Q: What does rev-vdW-DF2 on r²SCAN+rVV10 geometries give for one HCl molecule in organosilicate glass (SiCOH) with two methyl groups to three Si (modelled as Si27C18O45H54) (at one cell's bottleneck, centred 1.64 Å from the nearest atom of the undisturbed glass, closest contact H to O 1.78 Å) (remark: not checked against measurements; the glass is a bond-switching model; what the saddle joins is unconfirmed; one of the path's saddles is unconfirmed, so the barrier may be too low; a lower path may be missing; the top is approximate, as no saddle converged)?
A: The barrier to permeation (highest point of the easiest path through the glass, relative to the free gas) is 0.17 eV and the barrier to diffusion (highest point of the easiest path through the glass, relative to the lowest site) is 0.69 eV.

Q: What does PBE0-D3(BJ) on r²SCAN+rVV10 geometries give for one NH3 molecule in densified form of amorphous SiO2 (at one cell's bottleneck, in a ring of 8 Si and 8 O atoms, centred 1.9 Å from the nearest atom of the undisturbed glass, closest contact H to O 1.99 Å) (remark: not checked against measurements; the glass is a bond-switching model)?
A: The barrier to permeation (highest point of the easiest path through the glass, relative to the free gas) is 0.85 eV and the barrier to diffusion (highest point of the easiest path through the glass, relative to the lowest site) is 1.40 eV.